Relaxed structures from a DFT study of NH2NH adsorbed on Ru(10-15) precovered with 2.2 tmm per nm²

They can include metastable forms and reference structures, such as a clean host or a free molecule. Learned potentials proposed many of the starting structures, and made any amorphous part.

A slab (C12H21N2Ru80), relaxed in rev-vdW-DF2 with the first 40 atoms held:
115
Lattice="12.5651 0 0 -1.1695 10.7792 0 0 0 22.5" pbc="T T F"
Ru 6.883 0.747 6
Ru 6.591 3.442 6
Ru 6.299 6.136 6
Ru 6.006 8.831 6
Ru 0.308 0.034 6.134
Ru 0.016 2.728 6.134
Ru -0.276 5.423 6.134
Ru -0.569 8.118 6.134
Ru 4.544 1.856 6.804
Ru 4.252 4.551 6.804
Ru 3.96 7.246 6.804
Ru 3.667 9.941 6.804
Ru 10.535 1.143 6.937
Ru 10.242 3.838 6.937
Ru 9.95 6.533 6.937
Ru 9.657 9.227 6.937
Ru 2.498 0.271 7.607
Ru 2.205 2.966 7.607
Ru 1.913 5.661 7.607
Ru 1.621 8.355 7.607
Ru 8.196 2.252 7.741
Ru 7.903 4.947 7.741
Ru 7.611 7.642 7.741
Ru 7.318 10.337 7.741
Ru 0.159 1.381 8.411
Ru -0.134 4.075 8.411
Ru -0.426 6.77 8.411
Ru -0.718 9.465 8.411
Ru 6.149 0.667 8.544
Ru 5.857 3.362 8.544
Ru 5.564 6.057 8.544
Ru 5.272 8.752 8.544
Ru 10.385 2.49 9.214
Ru 10.092 5.185 9.214
Ru 9.8 7.88 9.214
Ru 9.508 10.574 9.214
Ru 3.81 1.777 9.348
Ru 3.518 4.471 9.348
Ru 3.225 7.166 9.348
Ru 2.933 9.861 9.348
Ru 8.369 0.896 10.019
Ru 8.059 3.604 10.019
Ru 7.747 6.286 10.003
Ru 7.477 9 10.016
Ru 1.758 0.194 10.13
Ru 1.464 2.884 10.125
Ru 1.185 5.581 10.123
Ru 0.883 8.285 10.122
Ru 5.992 2.015 10.786
Ru 5.718 4.719 10.773
Ru 5.413 7.398 10.796
Ru 5.116 10.1 10.786
Ru 11.679 3.991 10.943
Ru 11.387 6.699 10.935
Ru 11.102 9.384 10.925
Ru 11.965 1.297 10.961
Ru 3.918 0.421 11.609
Ru 3.627 3.111 11.618
Ru 3.336 5.838 11.639
Ru 3.053 8.513 11.603
Ru 9.627 2.415 11.719
Ru 9.357 5.112 11.703
Ru 9.066 7.755 11.676
Ru 8.727 10.468 11.869
Ru 1.588 1.529 12.338
Ru 1.309 4.26 12.322
Ru 0.976 6.895 12.325
Ru 7.556 0.831 12.436
Ru 0.736 9.641 12.414
Ru 7.223 3.495 12.522
Ru 6.948 6.224 12.464
Ru 6.713 8.878 12.493
Ru 11.655 5.374 13.124
Ru 11.28 8.031 13.108
Ru 11.038 10.736 13.142
Ru 11.882 2.69 13.178
Ru 4.952 4.657 13.217
Ru 4.706 7.328 13.249
Ru 5.308 1.962 13.269
Ru 4.396 10.017 13.297
C 8.34 9.933 13.992
H 7.543 9.14 14.253
H 9.157 0.078 14.482
N 6.67 3.045 14.517
C 1.461 9.686 14.513
H 9.399 3.394 14.565
H 9.103 7.363 14.597
C 9.623 9.473 14.609
C 9.94 8.063 14.731
C 10.336 2.872 14.772
C 2.902 9.839 14.815
H 1.08 8.735 14.919
C 4.697 0.367 15.003
H 3.978 1.217 14.987
H 3.314 7.711 14.976
C 3.813 8.709 14.991
H 0.894 10.521 14.95
N 5.975 4.189 15.086
H 10.215 1.869 15.18
H 7.294 2.604 15.206
C 0.152 2.997 15.205
C 11.455 3.681 15.176
C 11.333 5.135 15.2
C 10.503 10.444 15.202
H 1.058 3.596 15.344
H 6.634 4.925 15.374
H 10.327 5.493 15.453
H 11.233 0.565 15.63
H 0.204 1.991 15.622
H 10.586 7.815 15.588
H -0.441 5.666 15.746
H 5.452 0.452 15.794
H 4.572 8.794 15.778
H 11.329 10.037 15.801
H 5.381 3.912 15.879

A slab (C12H21N2Ru80), relaxed in rev-vdW-DF2 with the first 40 atoms held:
115
Lattice="12.5651 0 0 -1.1695 10.7792 0 0 0 22.5" pbc="T T F"
Ru 6.883 0.747 6
Ru 6.591 3.442 6
Ru 6.299 6.136 6
Ru 6.006 8.831 6
Ru 0.308 0.034 6.134
Ru 0.016 2.728 6.134
Ru -0.276 5.423 6.134
Ru -0.569 8.118 6.134
Ru 4.544 1.856 6.804
Ru 4.252 4.551 6.804
Ru 3.96 7.246 6.804
Ru 3.667 9.941 6.804
Ru 10.535 1.143 6.937
Ru 10.242 3.838 6.937
Ru 9.95 6.533 6.937
Ru 9.657 9.227 6.937
Ru 2.498 0.271 7.607
Ru 2.205 2.966 7.607
Ru 1.913 5.661 7.607
Ru 1.621 8.355 7.607
Ru 8.196 2.252 7.741
Ru 7.903 4.947 7.741
Ru 7.611 7.642 7.741
Ru 7.318 10.337 7.741
Ru 0.159 1.381 8.411
Ru -0.134 4.075 8.411
Ru -0.426 6.77 8.411
Ru -0.718 9.465 8.411
Ru 6.149 0.667 8.544
Ru 5.857 3.362 8.544
Ru 5.564 6.057 8.544
Ru 5.272 8.752 8.544
Ru 10.385 2.49 9.214
Ru 10.092 5.185 9.214
Ru 9.8 7.88 9.214
Ru 9.508 10.574 9.214
Ru 3.81 1.777 9.348
Ru 3.518 4.471 9.348
Ru 3.225 7.166 9.348
Ru 2.933 9.861 9.348
Ru 8.347 0.904 10.001
Ru 8.06 3.605 10.014
Ru 7.756 6.296 10.008
Ru 7.467 8.99 10.011
Ru 1.764 0.194 10.128
Ru 1.472 2.883 10.126
Ru 1.185 5.584 10.126
Ru 0.889 8.278 10.122
Ru 6.001 2.02 10.776
Ru 5.72 4.718 10.774
Ru 5.415 7.407 10.777
Ru 5.118 10.096 10.775
Ru 11.967 1.32 10.927
Ru 11.384 6.673 10.92
Ru 11.093 9.387 10.894
Ru 11.681 3.982 10.959
Ru 3.916 0.416 11.645
Ru 3.618 3.113 11.631
Ru 3.331 5.84 11.641
Ru 3.054 8.516 11.623
Ru 9.622 2.394 11.716
Ru 9.328 5.114 11.722
Ru 9.043 7.79 11.733
Ru 8.76 10.493 11.726
Ru 1.587 1.542 12.322
Ru 1.301 4.258 12.323
Ru 0.986 6.887 12.32
Ru 7.579 0.812 12.429
Ru 6.988 6.205 12.446
Ru 0.676 9.624 12.389
Ru 7.25 3.503 12.531
Ru 6.715 8.907 12.523
Ru 11.606 5.361 13.105
Ru 11.212 8.007 13.098
Ru 10.924 10.726 13.104
Ru 5.316 1.958 13.211
Ru 11.898 2.671 13.181
Ru 4.951 4.638 13.212
Ru 4.399 10.065 13.25
Ru 4.676 7.317 13.258
N 6.643 2.999 14.516
C 1.086 9.68 14.54
H 9.393 2.696 14.641
C 7.261 8.997 14.636
C 10.447 2.489 14.841
H 1.807 8.884 14.766
H 7.743 9.962 14.834
H 1.466 10.68 14.783
H 7.915 8.144 14.853
C -0.282 9.415 14.961
C 11.303 3.601 15.138
N 5.944 4.136 15.092
C 10.844 4.986 15.052
H 9.753 5.112 15.089
C -0.728 8.058 15.139
C 5.885 8.874 15.075
H 7.264 2.557 15.206
C 0.14 3.285 15.177
C 11.369 10.516 15.18
H 10.654 1.519 15.296
H 0.851 4.111 15.272
H 0.06 7.328 15.348
C 5.315 7.557 15.281
C 5.082 10.063 15.271
H 6.608 4.844 15.431
H 6.814 0.19 15.527
H 0.45 0.644 15.554
H 6.05 6.8 15.581
H 0.466 2.362 15.654
H 11.368 5.672 15.726
H 10.929 7.92 15.743
H 10.447 10.254 15.72
H 5.325 3.844 15.86
H 4.398 7.525 15.888
H 4.173 9.933 15.876

A slab (C12H21N2Ru80), relaxed in rev-vdW-DF2 with the first 40 atoms held:
115
Lattice="12.5651 0 0 -1.1695 10.7792 0 0 0 22.5" pbc="T T F"
Ru 6.883 0.747 6
Ru 6.591 3.442 6
Ru 6.299 6.136 6
Ru 6.006 8.831 6
Ru 0.308 0.034 6.134
Ru 0.016 2.728 6.134
Ru -0.276 5.423 6.134
Ru -0.569 8.118 6.134
Ru 4.544 1.856 6.804
Ru 4.252 4.551 6.804
Ru 3.96 7.246 6.804
Ru 3.667 9.941 6.804
Ru 10.535 1.143 6.937
Ru 10.242 3.838 6.937
Ru 9.95 6.533 6.937
Ru 9.657 9.227 6.937
Ru 2.498 0.271 7.607
Ru 2.205 2.966 7.607
Ru 1.913 5.661 7.607
Ru 1.621 8.355 7.607
Ru 8.196 2.252 7.741
Ru 7.903 4.947 7.741
Ru 7.611 7.642 7.741
Ru 7.318 10.337 7.741
Ru 0.159 1.381 8.411
Ru -0.134 4.075 8.411
Ru -0.426 6.77 8.411
Ru -0.718 9.465 8.411
Ru 6.149 0.667 8.544
Ru 5.857 3.362 8.544
Ru 5.564 6.057 8.544
Ru 5.272 8.752 8.544
Ru 10.385 2.49 9.214
Ru 10.092 5.185 9.214
Ru 9.8 7.88 9.214
Ru 9.508 10.574 9.214
Ru 3.81 1.777 9.348
Ru 3.518 4.471 9.348
Ru 3.225 7.166 9.348
Ru 2.933 9.861 9.348
Ru 8.344 0.899 10.012
Ru 8.056 3.603 10.014
Ru 7.749 6.303 10.01
Ru 7.47 8.992 10.012
Ru 1.765 0.193 10.131
Ru 1.464 2.884 10.125
Ru 1.174 5.585 10.123
Ru 0.885 8.271 10.114
Ru 6.001 2.011 10.78
Ru 5.7 4.72 10.78
Ru 5.418 7.411 10.778
Ru 5.118 10.1 10.796
Ru 11.968 1.315 10.929
Ru 11.382 6.681 10.912
Ru 11.114 9.377 10.92
Ru 11.682 3.986 10.954
Ru 3.931 0.436 11.616
Ru 3.621 3.115 11.626
Ru 3.329 5.838 11.626
Ru 3.052 8.521 11.626
Ru 9.613 2.407 11.721
Ru 9.37 5.118 11.691
Ru 9.052 7.801 11.724
Ru 8.751 10.489 11.733
Ru 1.577 1.526 12.324
Ru 1.31 4.277 12.321
Ru 0.953 6.907 12.332
Ru 7.265 3.484 12.435
Ru 0.75 9.648 12.373
Ru 7.564 0.803 12.466
Ru 6.995 6.168 12.511
Ru 6.691 8.901 12.467
Ru 11.64 5.37 13.14
Ru 11.22 8.094 13.132
Ru 10.943 10.666 13.097
Ru 5.299 1.959 13.241
Ru 11.891 2.652 13.168
Ru 4.995 4.62 13.306
Ru 4.706 7.382 13.255
Ru 4.37 10.024 13.336
C 1.353 9.954 14.463
C 7.453 5.624 14.591
H 9.465 2.927 14.748
H 8.264 4.892 14.703
N 10.806 9.365 14.748
H 1.98 0.073 14.809
H 8.815 9.356 14.802
C 2.783 10.053 14.815
H 3.966 1.425 14.919
C 10.492 2.578 14.883
H 0.923 9.055 14.936
C 4.65 0.544 14.96
H 7.756 6.598 15.008
H 3.047 7.929 15.046
C 6.148 5.137 15.07
C 5.048 6.078 15.11
C 3.587 8.887 15.081
C 0.269 2.947 15.155
C 11.52 3.53 15.196
C 5.819 3.751 15.247
C 11.296 4.978 15.2
H 10.578 1.558 15.272
H 6.65 3.039 15.317
H 1.141 3.6 15.258
H 5.402 7.126 15.261
H -1.005 9.477 15.436
H 10.274 5.278 15.468
N 9.573 9.302 15.497
H 0.395 1.941 15.568
H 4.172 5.835 15.721
H 5.391 0.615 15.767
H -0.513 5.554 15.752
H 4.965 3.514 15.889
H 9.505 8.373 15.934
H 4.336 8.957 15.876

A slab (C12H21N2Ru80), relaxed in rev-vdW-DF2 with the first 40 atoms held:
115
Lattice="12.5651 0 0 -1.1695 10.7792 0 0 0 22.5" pbc="T T F"
Ru 6.883 0.747 6
Ru 6.591 3.442 6
Ru 6.299 6.136 6
Ru 6.006 8.831 6
Ru 0.308 0.034 6.134
Ru 0.016 2.728 6.134
Ru -0.276 5.423 6.134
Ru -0.569 8.118 6.134
Ru 4.544 1.856 6.804
Ru 4.252 4.551 6.804
Ru 3.96 7.246 6.804
Ru 3.667 9.941 6.804
Ru 10.535 1.143 6.937
Ru 10.242 3.838 6.937
Ru 9.95 6.533 6.937
Ru 9.657 9.227 6.937
Ru 2.498 0.271 7.607
Ru 2.205 2.966 7.607
Ru 1.913 5.661 7.607
Ru 1.621 8.355 7.607
Ru 8.196 2.252 7.741
Ru 7.903 4.947 7.741
Ru 7.611 7.642 7.741
Ru 7.318 10.337 7.741
Ru 0.159 1.381 8.411
Ru -0.134 4.075 8.411
Ru -0.426 6.77 8.411
Ru -0.718 9.465 8.411
Ru 6.149 0.667 8.544
Ru 5.857 3.362 8.544
Ru 5.564 6.057 8.544
Ru 5.272 8.752 8.544
Ru 10.385 2.49 9.214
Ru 10.092 5.185 9.214
Ru 9.8 7.88 9.214
Ru 9.508 10.574 9.214
Ru 3.81 1.777 9.348
Ru 3.518 4.471 9.348
Ru 3.225 7.166 9.348
Ru 2.933 9.861 9.348
Ru 8.363 0.919 10.016
Ru 8.079 3.596 10.041
Ru 7.758 6.292 10.014
Ru 7.458 8.985 10.018
Ru 1.76 0.195 10.109
Ru 1.478 2.894 10.126
Ru 1.168 5.58 10.113
Ru 0.896 8.278 10.119
Ru 6.003 2.016 10.778
Ru 5.717 4.72 10.775
Ru 5.418 7.406 10.773
Ru 5.124 10.097 10.792
Ru 11.971 1.298 10.936
Ru 11.388 6.683 10.941
Ru 11.101 9.391 10.937
Ru 11.679 3.991 10.966
Ru 3.912 0.42 11.634
Ru 3.623 3.116 11.622
Ru 3.326 5.836 11.629
Ru 3.056 8.516 11.612
Ru 9.323 5.119 11.732
Ru 9.055 7.797 11.706
Ru 8.784 10.469 11.671
Ru 9.62 2.373 11.861
Ru 1.579 1.562 12.332
Ru 1.322 4.213 12.336
Ru 1.011 6.958 12.317
Ru 0.696 9.605 12.327
Ru 7.588 0.799 12.457
Ru 7.209 3.529 12.523
Ru 6.971 6.214 12.452
Ru 6.662 8.887 12.541
Ru 11.975 2.664 13.148
Ru 11.354 8.067 13.122
Ru 11.085 10.743 13.105
Ru 5.292 1.967 13.213
Ru 4.922 4.643 13.211
Ru 11.598 5.388 13.172
Ru 4.635 7.296 13.26
Ru 4.341 10.056 13.256
C 9.476 1.847 14.044
H 8.675 1.063 14.237
H 9.129 2.79 14.484
N 6.586 3.024 14.522
H 9.12 6.027 14.598
C 10.754 1.417 14.688
C 7.007 8.896 14.698
C 10.081 5.538 14.787
H 9.176 10.059 14.788
C 11.13 0.029 14.858
H 7.644 8.038 14.956
H 7.461 9.849 14.979
N 5.877 4.143 15.107
C 5.622 8.791 15.129
C 11.602 2.436 15.249
H 7.21 2.576 15.208
H 9.991 4.535 15.202
C -0.097 5.744 15.176
C 11.181 6.382 15.175
C 11.026 7.831 15.196
H 0.786 6.381 15.293
C 5.048 7.484 15.344
C 4.862 10.007 15.317
H 6.532 4.853 15.46
H 10.016 8.17 15.458
H 6.616 0.106 15.616
H 0.013 4.741 15.585
H 11.13 3.322 15.669
H 5.76 6.73 15.698
H -0.756 8.38 15.735
H 10.672 10.621 15.676
H -0.097 2.086 15.822
H 5.25 3.839 15.864
H 4.085 7.455 15.872
H 3.913 9.909 15.862

A slab (C12H21N2Ru80), relaxed in rev-vdW-DF2 with the first 40 atoms held:
115
Lattice="12.5651 0 0 -1.1695 10.7792 0 0 0 22.5" pbc="T T F"
Ru 6.883 0.747 6
Ru 6.591 3.442 6
Ru 6.299 6.136 6
Ru 6.006 8.831 6
Ru 0.308 0.034 6.134
Ru 0.016 2.728 6.134
Ru -0.276 5.423 6.134
Ru -0.569 8.118 6.134
Ru 4.544 1.856 6.804
Ru 4.252 4.551 6.804
Ru 3.96 7.246 6.804
Ru 3.667 9.941 6.804
Ru 10.535 1.143 6.937
Ru 10.242 3.838 6.937
Ru 9.95 6.533 6.937
Ru 9.657 9.227 6.937
Ru 2.498 0.271 7.607
Ru 2.205 2.966 7.607
Ru 1.913 5.661 7.607
Ru 1.621 8.355 7.607
Ru 8.196 2.252 7.741
Ru 7.903 4.947 7.741
Ru 7.611 7.642 7.741
Ru 7.318 10.337 7.741
Ru 0.159 1.381 8.411
Ru -0.134 4.075 8.411
Ru -0.426 6.77 8.411
Ru -0.718 9.465 8.411
Ru 6.149 0.667 8.544
Ru 5.857 3.362 8.544
Ru 5.564 6.057 8.544
Ru 5.272 8.752 8.544
Ru 10.385 2.49 9.214
Ru 10.092 5.185 9.214
Ru 9.8 7.88 9.214
Ru 9.508 10.574 9.214
Ru 3.81 1.777 9.348
Ru 3.518 4.471 9.348
Ru 3.225 7.166 9.348
Ru 2.933 9.861 9.348
Ru 8.35 0.905 10.028
Ru 8.056 3.604 10.018
Ru 7.76 6.292 10.017
Ru 7.467 8.99 10.012
Ru 1.775 0.202 10.129
Ru 1.47 2.882 10.12
Ru 1.182 5.585 10.125
Ru 0.896 8.273 10.116
Ru 6.011 2.018 10.746
Ru 5.704 4.71 10.776
Ru 5.412 7.405 10.767
Ru 5.117 10.104 10.782
Ru 11.684 3.982 10.949
Ru 11.393 6.697 10.934
Ru 11.105 9.391 10.939
Ru 11.977 1.298 10.961
Ru 3.933 0.42 11.64
Ru 3.637 3.128 11.635
Ru 3.335 5.822 11.623
Ru 3.047 8.515 11.648
Ru 9.617 2.413 11.727
Ru 9.36 5.106 11.703
Ru 9.061 7.794 11.7
Ru 8.752 10.481 11.715
Ru 1.599 1.521 12.337
Ru 1.304 4.261 12.323
Ru 0.981 6.916 12.339
Ru 0.712 9.623 12.322
Ru 7.557 0.835 12.482
Ru 7.253 3.485 12.456
Ru 6.994 6.241 12.508
Ru 6.657 8.923 12.454
Ru 11.643 5.364 13.133
Ru 11.322 8.067 13.112
Ru 11.051 10.677 13.138
Ru 5.216 1.962 13.245
Ru 11.888 2.67 13.173
Ru 5.002 4.608 13.242
Ru 4.665 7.321 13.256
Ru 4.44 10.04 13.321
C 7.551 6.47 14.598
H 9.464 3.099 14.744
H 8.358 5.763 14.816
H 7.815 7.519 14.805
C 10.472 2.696 14.88
N 10.331 10.07 14.909
H 7.687 0.659 14.987
C 6.224 6.093 15.046
N 10.539 8.642 15.034
H 9.328 10.251 15.048
C 5.788 10.612 15.027
C 0.265 2.961 15.158
C 11.543 3.596 15.202
C 5.883 4.703 15.188
C 11.367 5.049 15.217
C 5.595 0.208 15.328
C 5.249 1.629 15.336
H 10.517 1.683 15.288
H 1.163 3.578 15.259
H 6.739 4.03 15.307
C 5.234 7.112 15.303
H 9.672 8.135 15.255
C 3.436 9.951 15.287
H 2.386 10.253 15.329
H 6.21 9.691 15.43
H 10.361 5.37 15.523
H 0.354 1.944 15.551
H 4.226 1.844 15.683
H -0.406 5.596 15.748
H 5.625 8.044 15.716
H 3.651 8.971 15.71
H 5.992 2.255 15.841
H 4.333 6.76 15.827
H 11.222 8.469 15.782
H 5.05 4.474 15.868

A slab (C12H21N2Ru80), relaxed in rev-vdW-DF2 with the first 40 atoms held:
115
Lattice="12.5651 0 0 -1.1695 10.7792 0 0 0 22.5" pbc="T T F"
Ru 6.883 0.747 6
Ru 6.591 3.442 6
Ru 6.299 6.136 6
Ru 6.006 8.831 6
Ru 0.308 0.034 6.134
Ru 0.016 2.728 6.134
Ru -0.276 5.423 6.134
Ru -0.569 8.118 6.134
Ru 4.544 1.856 6.804
Ru 4.252 4.551 6.804
Ru 3.96 7.246 6.804
Ru 3.667 9.941 6.804
Ru 10.535 1.143 6.937
Ru 10.242 3.838 6.937
Ru 9.95 6.533 6.937
Ru 9.657 9.227 6.937
Ru 2.498 0.271 7.607
Ru 2.205 2.966 7.607
Ru 1.913 5.661 7.607
Ru 1.621 8.355 7.607
Ru 8.196 2.252 7.741
Ru 7.903 4.947 7.741
Ru 7.611 7.642 7.741
Ru 7.318 10.337 7.741
Ru 0.159 1.381 8.411
Ru -0.134 4.075 8.411
Ru -0.426 6.77 8.411
Ru -0.718 9.465 8.411
Ru 6.149 0.667 8.544
Ru 5.857 3.362 8.544
Ru 5.564 6.057 8.544
Ru 5.272 8.752 8.544
Ru 10.385 2.49 9.214
Ru 10.092 5.185 9.214
Ru 9.8 7.88 9.214
Ru 9.508 10.574 9.214
Ru 3.81 1.777 9.348
Ru 3.518 4.471 9.348
Ru 3.225 7.166 9.348
Ru 2.933 9.861 9.348
Ru 8.369 0.896 10.026
Ru 8.065 3.6 10.022
Ru 7.748 6.286 10.003
Ru 7.478 9.001 10.02
Ru 1.756 0.193 10.125
Ru 1.463 2.882 10.123
Ru 1.183 5.58 10.12
Ru 0.883 8.286 10.122
Ru 5.997 2.005 10.788
Ru 5.712 4.72 10.779
Ru 5.415 7.399 10.799
Ru 5.12 10.101 10.788
Ru 11.681 3.988 10.941
Ru 11.389 6.701 10.932
Ru 11.101 9.383 10.927
Ru 11.971 1.296 10.962
Ru 3.923 0.415 11.6
Ru 3.629 3.115 11.601
Ru 3.338 5.834 11.627
Ru 3.053 8.511 11.598
Ru 9.63 2.411 11.723
Ru 9.364 5.112 11.701
Ru 9.065 7.754 11.677
Ru 8.721 10.47 11.874
Ru 1.598 1.523 12.334
Ru 1.315 4.26 12.316
Ru 0.983 6.897 12.317
Ru 0.734 9.629 12.41
Ru 7.536 0.843 12.455
Ru 7.257 3.515 12.497
Ru 6.936 6.227 12.47
Ru 6.709 8.885 12.496
Ru 11.659 5.373 13.121
Ru 11.278 8.027 13.109
Ru 11.044 10.735 13.142
Ru 11.904 2.688 13.174
Ru 4.973 4.626 13.238
Ru 5.25 1.966 13.283
Ru 4.706 7.303 13.252
Ru 4.383 10.027 13.305
C 8.347 9.933 13.994
H 7.546 9.143 14.254
H 9.168 0.08 14.486
C 1.457 9.565 14.512
H 9.542 3.48 14.598
H 9.106 7.361 14.611
C 9.628 9.47 14.611
N 7.208 3.56 14.715
C 9.943 8.06 14.737
C 10.447 2.916 14.813
N 5.769 3.411 14.751
C 2.889 9.761 14.82
H 1.111 8.583 14.875
C 4.627 0.306 15.031
H 3.878 1.122 15.018
H 3.368 7.645 14.961
C 3.842 8.66 14.97
H 0.86 10.359 14.984
H 7.505 4.457 15.126
H 10.285 1.927 15.242
H 7.678 2.774 15.185
C 0.273 2.985 15.169
C 11.595 3.701 15.187
C 11.5 5.156 15.221
C 10.509 10.442 15.202
H 1.199 3.558 15.276
H 10.52 5.529 15.546
H 11.237 0.563 15.627
H 0.311 1.974 15.578
H 10.596 7.816 15.591
H 5.413 3.38 15.716
H -0.233 5.673 15.715
H 5.381 0.414 15.82
H 4.6 8.759 15.757
H 11.332 10.037 15.805

A slab (C12H18Ru80), relaxed in rev-vdW-DF2 with the first 40 atoms held:
110
Lattice="12.5651 0 0 -1.1695 10.7792 0 0 0 22.5" pbc="T T F"
Ru 6.883 0.747 6
Ru 6.591 3.442 6
Ru 6.299 6.136 6
Ru 6.006 8.831 6
Ru 0.308 0.034 6.134
Ru 0.016 2.728 6.134
Ru -0.276 5.423 6.134
Ru -0.569 8.118 6.134
Ru 4.544 1.856 6.804
Ru 4.252 4.551 6.804
Ru 3.96 7.246 6.804
Ru 3.667 9.941 6.804
Ru 10.535 1.143 6.937
Ru 10.242 3.838 6.937
Ru 9.95 6.533 6.937
Ru 9.657 9.227 6.937
Ru 2.498 0.271 7.607
Ru 2.205 2.966 7.607
Ru 1.913 5.661 7.607
Ru 1.621 8.355 7.607
Ru 8.196 2.252 7.741
Ru 7.903 4.947 7.741
Ru 7.611 7.642 7.741
Ru 7.318 10.337 7.741
Ru 0.159 1.381 8.411
Ru -0.134 4.075 8.411
Ru -0.426 6.77 8.411
Ru -0.718 9.465 8.411
Ru 6.149 0.667 8.544
Ru 5.857 3.362 8.544
Ru 5.564 6.057 8.544
Ru 5.272 8.752 8.544
Ru 10.385 2.49 9.214
Ru 10.092 5.185 9.214
Ru 9.8 7.88 9.214
Ru 9.508 10.574 9.214
Ru 3.81 1.777 9.348
Ru 3.518 4.471 9.348
Ru 3.225 7.166 9.348
Ru 2.933 9.861 9.348
Ru 8.346 0.9 10.009
Ru 8.055 3.601 10.006
Ru 7.758 6.298 10.007
Ru 7.466 8.99 10.016
Ru 1.767 0.192 10.128
Ru 1.475 2.882 10.124
Ru 1.186 5.583 10.125
Ru 0.886 8.277 10.12
Ru 6.002 2.021 10.787
Ru 5.715 4.707 10.789
Ru 5.414 7.408 10.776
Ru 5.121 10.095 10.775
Ru 11.967 1.318 10.927
Ru 11.386 6.673 10.921
Ru 11.09 9.386 10.894
Ru 11.68 3.981 10.959
Ru 3.927 0.416 11.641
Ru 3.339 5.827 11.642
Ru 3.051 8.515 11.615
Ru 9.62 2.399 11.719
Ru 3.631 3.117 11.654
Ru 9.333 5.109 11.721
Ru 9.05 7.793 11.731
Ru 8.762 10.491 11.729
Ru 1.59 1.54 12.32
Ru 1.301 4.258 12.322
Ru 0.994 6.886 12.316
Ru 0.68 9.625 12.385
Ru 7.545 0.85 12.453
Ru 7.263 3.521 12.471
Ru 6.971 6.18 12.456
Ru 6.71 8.905 12.524
Ru 11.611 5.362 13.105
Ru 11.222 8.009 13.099
Ru 10.928 10.724 13.103
Ru 5.317 1.954 13.214
Ru 11.896 2.669 13.177
Ru 5.03 4.619 13.216
Ru 4.676 7.295 13.256
Ru 4.394 10.061 13.258
C 1.105 9.689 14.533
C 7.261 8.968 14.633
H 9.379 2.689 14.663
C 10.441 2.495 14.839
H 7.925 8.121 14.843
H 1.828 8.896 14.759
H 7.728 9.938 14.841
H 1.48 10.691 14.778
C 10.833 4.992 15.045
C -0.261 9.419 14.955
C 11.295 3.608 15.13
H 9.743 5.115 15.088
C -0.704 8.061 15.135
C 5.887 8.823 15.073
C 0.132 3.295 15.17
C 11.387 10.517 15.176
H 10.659 1.528 15.295
H 0.844 4.12 15.268
H 0.088 7.334 15.344
C 5.332 7.499 15.276
C 5.071 10.003 15.279
H 0.465 0.647 15.549
H 6.057 6.721 15.544
H 6.788 0.134 15.551
H 0.459 2.372 15.647
H 11.36 5.678 15.716
H 10.956 7.922 15.741
H 10.466 10.254 15.717
H 4.412 7.456 15.877
H 4.159 9.853 15.875
